| crystal | symmetry | functional | result |
|---|---|---|---|
| Lu3NbO7 | No. 2 | r2SCAN meta-GGA | me* (16° from [001]) 1.2 mₑ; electron effective mass at 17° from the normal to the ac plane 2.6 mₑ |
| C14H11ClF3N | No. 2 | r²SCAN+rVV10 | elastic tensor component C11 22.9 GPa; elastic tensor component C12 13.9 GPa; elastic tensor component C13 14.5 GPa; elastic tensor component C22 17.9 GPa; elastic tensor component C23 12.4 GPa; elastic tensor component C33 17.7 GPa |
| SnB2S4 | No. 66 | r²SCAN with spin–orbit coupling | SOC-corrected r2SCAN band gap 1.85 eV |
| Co3Ge2 | No. 63 | r2SCAN meta-GGA | per-atom electron population of the occupied Co(3d) states 7.9; mean energy of the filled cobalt 3d states measured from the Fermi level -1.82 eV; per-atom electron population of the occupied Ge(4s) states 1.5; mean energy of the filled germanium 4s states measured from the Fermi level -9.29 eV; per-atom electron population of the occupied Ge(4p) states 3.0; mean energy of the filled germanium 4p states measured from the Fermi level -3.93 eV |